Calculated properties

Formula	Case	Functional	Remark	Largest C-F bond length change upon adsorption [Å]
hexafluoroacetylacetone (enol) adsorbed on bare wurtzite ZnO(10-10)	coverage 0.75 per nm², intact	r2SCAN+rVV10	at best metastable, as a reacted form is lower in r2SCAN+rVV10	0.037